In on Ga's site next to interstitial H in wurtzite GaN in P63mc (charge +1, atom: In with 4 N at 2.08 to 2.23 Å, part of the defect) was studied in r²SCAN ΔSCF (remark: such values missed their lab check, which had only other elements), where its In 3d core-level binding energy shift relative to substitutional In on the Ga site in charge state 0 equals 1.03 eV, its initial-state component of the In 3d XPS chemical shift, referenced to indium substituting for gallium in the 0 charge state equals 0.98 eV and its final-state contribution to the In 3d core-level shift relative to In on the Ga site in charge state 0 equals 0.05 eV.

Within LAK ΔSCF on r²SCAN geometries, an In atom (with a share of the trapped electrons; neighbours O at 2.09, 2.22, 2.24 and 2.27 Å; nearest metal Ga at 2.66 Å; 2.82 Å from the defect) at an O vacancy holding one H (charge -1; as H on metal; the missing O was bonded to 1 In and 2 Ga; nearest metals Ga at 2.0 Å, Ga at 2.2 Å, In at 2.3 Å, In at 2.8 Å and In at 3.5 Å) in amorphous ternary oxide containing indium and gallium in a mole ratio of 1 to 1 (remark: not checked against measurements; a learned potential made the glass; metals trap two of the electrons, and in HSE06 such forms are almost never as stable as charge +1; includes a lasting rearrangement of the glass; without the cell's charged background, about 0.2 eV higher per unit of positive charge) is found to have a core-electron binding energy shift ΔCEBE of In 3d from the In mean in the defect-free film of -0.26 eV.

An In atom (bonded to 5 O at 2.09 to 2.17 Å and 1 F at 2.21 Å; bonded to the added F; 4.4 Å into the amorphous InGaZnO4 from the interface) at an O vacancy with added H and F (charge +2; 2.9 Å into the amorphous InGaZnO4 from the interface) in a stack of amorphous SiO2 on amorphous InGaZnO4 was studied in HSE06 ΔSCF (remark: atoms' shifts narrowly missed their lab check; one small model of the interface; includes a wider rearrangement of the stack), where its In 3d core-level shift relative to the same atom in the defect-free structure equals 0.60 eV.

An In atom (with a share of the trapped electrons; neighbours O at 2.12, 2.14, 2.17 and 2.19 Å; nearest metal In at 3.05 Å; 2.12 Å from the defect) at an O vacancy (charge 0; the missing O was bonded to 2 In and 1 Zn; nearest metals In at 1.2 Å, In at 2.1 Å, Zn at 2.2 Å, Zn at 3.1 Å and In at 3.4 Å) in amorphous ternary oxide containing indium and zinc in a mole ratio of 5 to 1 was studied in r²SCAN ΔSCF (remark: not checked against measurements; a learned potential made the glass), where its core-electron binding energy shift ΔCEBE of In 3d from the In mean in the defect-free film equals -0.16 eV.

Within LAK ΔSCF on r²SCAN geometries, an In atom (neighbours O at 2.11, 2.12, 2.14, 2.18, 2.19 and 2.30 Å; nearest metal In at 3.08 Å) in amorphous In-Ga-Zn oxide (In:Ga:Zn = 1:1:2) (defect-free, quenched sample 7) (remark: not checked against measurements; a learned potential made the glass) is found to have a core-electron binding energy shift ΔCEBE of In 3d from the In mean in the defect-free film of -0.49 eV.

Within r²SCAN ΔSCF, an In atom (with a share of the trapped electrons; neighbours O at 2.08, 2.11 and 2.28 Å; nearest metal In at 2.82 Å; 3.17 Å from the defect) at interstitial H (charge -1; as a hydroxyl; nearest metals In at 2.6 Å, In at 2.7 Å, In at 3.2 Å, In at 3.2 Å and In at 3.4 Å) in amorphous ternary oxide containing indium and zinc in a mole ratio of 1 to 1 (remark: not checked against measurements; a learned potential made the glass; it may ionize in a larger cell; metals trap two of the electrons, and in HSE06 such forms are almost never as stable as charge +1; without the cell's charged background, about 0.2 eV higher per unit of positive charge) is found to have a core-electron binding energy shift ΔCEBE of In 3d from the In mean in the defect-free film of -0.31 eV.

Within LAK ΔSCF on r²SCAN geometries, an In atom (neighbours O at 2.08, 2.11, 2.16, 2.40 and 2.60 Å; H at 1.80 Å; nearest metal Zn at 3.05 Å; 1.8 Å from the defect) at interstitial H (charge -1; as H on metal; nearest metals In at 1.8 Å, Zn at 1.9 Å, Ga at 2.3 Å, In at 2.6 Å and In at 3.5 Å) in amorphous In-Ga-Zn oxide (In:Ga:Zn = 2:3:1) (remark: not checked against measurements; a learned potential made the glass; usually not the lowest form at this charge; includes a lasting rearrangement of the glass; without the cell's charged background, about 0.2 eV higher per unit of positive charge) is found to have a core-electron binding energy shift ΔCEBE of In 3d from the In mean in the defect-free film of 0.15 eV.

Within LAK ΔSCF on r²SCAN geometries, a metal with a share of the trapped electrons at interstitial H (charge -1; with two electrons trapped on metals) in a-InGaZnO4 at a low density of 5.24 g/cm³ (remark: not checked against measurements; a learned potential made the glass; without the cell's charged background, about 0.2 eV higher per unit of positive charge; some sites may ionize in a larger cell; some sites aren't minima in HSE06; most sites include a lasting rearrangement of the glass; most sites are probably less stable than at charge +1) is found to have an In 3d core-level shift (CLS) averaged over 37 In sites and referenced to the mean In binding energy in the defect-free film of -0.37 eV, a lowest In 3d binding energy shift among 37 In sites with respect to the In average in the defect-free film of -1.24 eV, an E_b(In 3d, highest of 37 In sites) − E_b(In 3d, defect-free film mean) of 0.38 eV and an average In 3d chemical shift for indium bonded to 4 O (14 sites, relative to the mean indium binding energy in the defect-free film) of -0.40 eV.

Within HSE06 ΔSCF on r²SCAN geometries, a metal with a share of the trapped electrons at interstitial H (charge -1; with two electrons trapped on metals) in amorphous phase of In-Ga-Zn-O with 3:1:2 cation stoichiometry (remark: not checked against measurements; a learned potential made the glass; without the cell's charged background, about 0.2 eV higher per unit of positive charge; most sites may ionize in a larger cell; some sites aren't minima in HSE06; most sites include a lasting rearrangement of the glass; most sites are probably less stable than at charge +1) is found to have an In 3d core-level shift (CLS) averaged over 34 In sites and referenced to the mean In binding energy in the defect-free film of -0.51 eV, a lowest In 3d binding energy shift among 34 In sites with respect to the In average in the defect-free film of -1.31 eV, an E_b(In 3d, highest of 34 In sites) − E_b(In 3d, defect-free film mean) of -0.03 eV, an average In 3d chemical shift for indium bonded to 4 O (16 sites, relative to the mean indium binding energy in the defect-free film) of -0.44 eV and an average In 3d chemical shift for indium bonded to 5 O (8 sites, relative to the mean indium binding energy in the defect-free film) of -0.59 eV.

Hafnium-site indium neighboring an oxygen monovacancy (In_Hf–V_O) in m-hafnia (charge -3, on the O site with 3 Hf at 2.04 to 2.14 Å, atom: In with 4 O at 2.14 to 2.77 Å, part of the defect) was studied in r²SCAN ΔSCF (remark: such values missed their lab check, which had only other elements), where its In 3d core-level binding energy shift relative to substitutional In on the Hf site in charge state -1 equals -1.02 eV, its initial-state component of the In 3d XPS chemical shift, referenced to indium substituting for hafnium in the -1 charge state equals -0.25 eV and its final-state contribution to the In 3d core-level shift relative to In on the Hf site in charge state -1 equals -0.77 eV.

An In atom (neighbours O at 2.16, 2.25, 2.31, 2.33 and 2.34 Å; H at 1.87 Å; nearest metal Zn at 2.88 Å; 1.87 Å from the defect) at an O vacancy holding one H (charge -1; as H on metal; the missing O was bonded to 1 In, 1 Ga and 1 Zn; nearest metals Ga at 1.8 Å, Zn at 1.9 Å, Zn at 2.5 Å, In at 2.7 Å and Ga at 3.6 Å) in amorphous In-Ga-Zn oxide (In:Ga:Zn = 2:1:2) was studied in HSE06 ΔSCF on r²SCAN geometries (remark: not checked against measurements; a learned potential made the glass; it may ionize in a larger cell; metals trap two of the electrons, and in HSE06 such forms are almost never as stable as charge +1; without the cell's charged background, about 0.2 eV higher per unit of positive charge), where its core-electron binding energy shift ΔCEBE of In 3d from the In mean in the defect-free film equals -0.07 eV.

Within HSE06 ΔSCF on r²SCAN geometries, an In atom (neighbours O at 2.06, 2.09, 2.11, 2.20, 2.35 and 2.35 Å; nearest metal In at 2.99 Å; 2.77 Å from the defect) at interstitial H (charge +1; as a hydroxyl; nearest metals Zn at 2.4 Å, In at 2.8 Å, In at 2.8 Å, In at 2.9 Å and In at 3.2 Å) in amorphous In-Zn oxide (In:Zn = 2:1) (remark: not checked against measurements; a learned potential made the glass; without the cell's charged background, about 0.2 eV higher per unit of positive charge) is found to have a core-electron binding energy shift ΔCEBE of In 3d from the In mean in the defect-free film of 0.14 eV.

An In atom (neighbours O at 2.15, 2.15, 2.18, 2.25 and 2.39 Å; H at 1.84 Å; nearest metal Zn at 3.22 Å; 1.84 Å from the defect) at interstitial H (charge -1; as H on metal; nearest metals In at 1.8 Å, Ga at 1.9 Å, Ga at 2.7 Å, Ga at 3.2 Å and In at 3.2 Å) in amorphous phase of In-Ga-Zn-O with 2:1:1 cation stoichiometry was studied in HSE06 ΔSCF on r²SCAN geometries (remark: not checked against measurements; a learned potential made the glass; the structure isn't a minimum in HSE06; usually not the lowest form at this charge; includes a lasting rearrangement of the glass; without the cell's charged background, about 0.2 eV higher per unit of positive charge), where its core-electron binding energy shift ΔCEBE of In 3d from the In mean in the defect-free film equals -0.01 eV.

Within r²SCAN ΔSCF, a random atom in amorphous In-Ga-Zn oxide (In:Ga:Zn = 5:1:6) (defect-free) (remark: not checked against measurements; a learned potential made the glass) is found to have a mean In 3d core-level binding-energy shift over 14 sites (relative to the In mean in the defect-free film) of -0.06 eV, an E_b(In 3d, lowest of 14 sites) − E_b(In 3d, defect-free film mean) of -0.38 eV, a highest In 3d core-level shift among 14 sites, relative to the mean In 3d binding energy of the defect-free film of 0.16 eV, an In 3d binding energy shift scatter (1σ, 14 sites) of 0.17 eV, an average In 3d chemical shift for indium bonded to 5 O (6 sites, relative to the mean indium binding energy in the defect-free film) of -0.05 eV and an average In 3d chemical shift for indium bonded to 6 O (8 sites, relative to the mean indium binding energy in the defect-free film) of -0.08 eV.

Within LAK ΔSCF on r²SCAN geometries, an In atom (neighbours O at 2.09, 2.09, 2.13, 2.15, 2.29 and 2.48 Å; nearest metal Zn at 2.98 Å; 3.23 Å from the defect) at interstitial H (charge +1; as a hydroxyl; nearest metals In at 2.7 Å, Zn at 2.7 Å, Zn at 2.8 Å, In at 2.8 Å and In at 2.9 Å) in amorphous In-Ga-Zn oxide (In:Ga:Zn = 4:1:1) (remark: not checked against measurements; a learned potential made the glass; without the cell's charged background, about 0.2 eV higher per unit of positive charge) is found to have a core-electron binding energy shift ΔCEBE of In 3d from the In mean in the defect-free film of -0.05 eV.

Within PBEsol ΔSCF on r²SCAN geometries, indium-site copper (Cu_In) in ZB indium phosphide (charge -2, atom: In with 4 P at 2.53 to 2.59 Å, 4.1 Å from the defect) (remark: such values missed their lab check, which had only other elements; one k-point can split like atoms by about 0.3 eV) is found to have an In 3d core-level shift relative to the perfect crystal of -0.55 eV.

Within LAK ΔSCF on r²SCAN geometries, an In atom (neighbours O at 2.13, 2.18, 2.22, 2.40 and 2.44 Å; H at 1.81 Å; nearest metal In at 3.05 Å; 1.81 Å from the defect) at interstitial H (charge -1; as H on metal; nearest metals In at 1.8 Å, In at 2.0 Å, In at 2.9 Å, In at 3.1 Å and In at 3.1 Å) in amorphous-phase In2O3 (remark: not checked against measurements; a learned potential made the glass; usually not the lowest form at this charge; includes a lasting rearrangement of the glass; without the cell's charged background, about 0.2 eV higher per unit of positive charge) is found to have a core-electron binding energy shift ΔCEBE of In 3d from the In mean in the defect-free film of 0.17 eV.

An In atom (neighbours O at 2.04, 2.16, 2.39 and 2.51 Å; H at 1.73 Å; nearest metal In at 3.19 Å; 1.73 Å from the defect) at an O vacancy holding one H (charge -1; as H on metal; the missing O was bonded to 2 In and 1 Ga; nearest metals In at 2.0 Å, Ga at 2.2 Å, In at 2.3 Å, In at 3.4 Å and Ga at 3.6 Å) in amorphous phase of In-Ga-Zn-O with 3:1:1 cation stoichiometry was studied in LAK ΔSCF on r²SCAN geometries (remark: not checked against measurements; a learned potential made the glass; metals trap two of the electrons, and in HSE06 such forms are almost never as stable as charge +1; without the cell's charged background, about 0.2 eV higher per unit of positive charge), where its core-electron binding energy shift ΔCEBE of In 3d from the In mean in the defect-free film equals 0.24 eV.

An In atom (neighbours O at 2.09, 2.14, 2.21, 2.24 and 2.28 Å; H at 1.84 Å; nearest metal Ga at 3.09 Å; 1.84 Å from the defect) at an O vacancy holding two H (charge 0; as two H on metals; the missing O was bonded to 3 In and 1 Ga; nearest metals In at 2.1 Å, Ga at 2.2 Å, In at 2.3 Å, In at 2.4 Å and In at 3.3 Å) in amorphous ternary oxide containing indium and gallium in a mole ratio of 3 to 1 was studied in r²SCAN ΔSCF (remark: not checked against measurements; a learned potential made the glass), where its core-electron binding energy shift ΔCEBE of In 3d from the In mean in the defect-free film equals -0.34 eV.

Within r²SCAN ΔSCF, an In atom (with a share of the trapped electrons; neighbours O at 2.22, 2.23 and 2.26 Å; nearest metal Zn at 2.87 Å; 4.03 Å from the defect) at an O vacancy holding one H (charge -1; as H on metal; the missing O was bonded to 4 Zn; nearest metals Zn at 1.7 Å, Zn at 1.8 Å, Zn at 2.3 Å, Zn at 3.2 Å and Zn at 3.4 Å) in amorphous ternary oxide containing indium and zinc in a mole ratio of 1 to 2 (remark: not checked against measurements; a learned potential made the glass; it may ionize in a larger cell; metals trap two of the electrons, and in HSE06 such forms are almost never as stable as charge +1; includes a lasting rearrangement of the glass; without the cell's charged background, about 0.2 eV higher per unit of positive charge) is found to have a core-electron binding energy shift ΔCEBE of In 3d from the In mean in the defect-free film of -0.26 eV.

Within HSE06 ΔSCF on r²SCAN geometries, an In atom (neighbours O at 2.09, 2.11, 2.16, 2.20, 2.22 and 2.26 Å; nearest metal Ga at 3.07 Å) in amorphous ternary oxide containing indium and gallium in a mole ratio of 1 to 2 (undefected host, quenched structure no. 6) (remark: not checked against measurements; a learned potential made the glass) is found to have a core-electron binding energy shift ΔCEBE of In 3d from the In mean in the defect-free film of -0.04 eV.

Within LAK ΔSCF on r²SCAN geometries, an In atom (neighbours O at 2.11, 2.14, 2.16, 2.24, 2.34 and 2.36 Å; nearest metal Ga at 3.14 Å; 3.28 Å from the defect) at interstitial H (charge +1; as a hydroxyl; nearest metals Ga at 2.3 Å, Ga at 2.5 Å, In at 2.8 Å, Ga at 2.8 Å and In at 3.3 Å) in amorphous ternary oxide containing indium and gallium in a mole ratio of 1 to 5 (remark: not checked against measurements; a learned potential made the glass; includes a lasting rearrangement of the glass; without the cell's charged background, about 0.2 eV higher per unit of positive charge) is found to have a core-electron binding energy shift ΔCEBE of In 3d from the In mean in the defect-free film of 0.22 eV.

Within HSE06 ΔSCF on r²SCAN geometries, an In atom (neighbours O at 2.09, 2.11, 2.15, 2.16, 2.24 and 2.34 Å; nearest metal Ga at 3.10 Å) in amorphous ternary oxide containing indium and gallium in a mole ratio of 2 to 1 (undefected host, quenched structure no. 5) (remark: not checked against measurements; a learned potential made the glass) is found to have a core-electron binding energy shift ΔCEBE of In 3d from the In mean in the defect-free film of -0.32 eV.

An In atom (with a share of the trapped electrons; neighbours O at 2.09, 2.13, 2.16 and 2.63 Å; nearest metal Zn at 2.65 Å; 3.57 Å from the defect) at interstitial H (charge -1; as a hydroxyl; nearest metals Zn at 2.3 Å, Zn at 2.4 Å, Zn at 2.5 Å, Zn at 2.5 Å and Zn at 2.5 Å) in amorphous In-Zn oxide (In:Zn = 1:3) was studied in HSE06 ΔSCF on r²SCAN geometries (remark: not checked against measurements; a learned potential made the glass; it may ionize in a larger cell; metals trap two of the electrons, and in HSE06 such forms are almost never as stable as charge +1; without the cell's charged background, about 0.2 eV higher per unit of positive charge), where its core-electron binding energy shift ΔCEBE of In 3d from the In mean in the defect-free film equals -1.14 eV.